transition-state theory on ωB97M-V//r²SCAN+rVV10 with a CCSD(T) cluster correction predicts that the etch step (*O)Si(CH3)3 + HCl(g) + H2O(g) → (*O)SiCl(CH3)2 + CH4(g) + H2O(g) (HCl replacing CH3, with H2O as the proton's relay) on α-cristobalite SiO2(101) with 2.4 OSiMe3 and 2.4 OH per nm² (1.63 nm² cell) (remark: r2SCAN+rVV10 missed its lab check on barriers; a higher saddle may lie on the way) has a log10(k/s⁻¹) from the adsorbed state at 25 °C of -30.2, a log10(k/s⁻¹) from the adsorbed state at 250 °C of -11.8 and a log10(k/s⁻¹) from the adsorbed state at 600 °C of -2.0.

transition-state theory on HSE06-D3(BJ)//r²SCAN+rVV10 with a ωB97M-V cluster correction gives the reaction SiH2* → Si* + H2(g) (elimination from an adsorbed fragment; the group's H leaves with one of its own H atoms) bridging the two atoms of one dimer (Si and Si) on hydrogen-passivated (2×1) reconstruction of the silicon (001) surface, outside the reaction site (cell cross-section 2.36 nm² parallel to the surface) (remark: not checked against measurements; a higher saddle may lie on the way) a log10 of the rate constant in s⁻¹ at 400 °C of -0.5, a log10 of the rate constant in s⁻¹ at 600 °C of 2.9, a log10 of the rate constant in s⁻¹ at 800 °C of 5.0 and a log10 of the rate constant in s⁻¹ at 1000 °C of 6.5.

transition-state theory on HSE06-D3(BJ)//r²SCAN+rVV10 predicts that the reaction H* + H* → H2(g) (recombinative desorption) at the two atoms of one dimer (Si-H and Si-H) on H-covered Si(001)-2×1, with one Ge atom in the nearest like top site that isn't bonded to the site (2.36 nm² cell) (remark: r2SCAN+rVV10 missed its lab check on barriers) has a log10 of the rate constant in s⁻¹ at 400 °C of -5.9, a log10 of the rate constant in s⁻¹ at 600 °C of -1.5, a log10 of the rate constant in s⁻¹ at 800 °C of 1.3 and a log10 of the rate constant in s⁻¹ at 1000 °C of 3.3.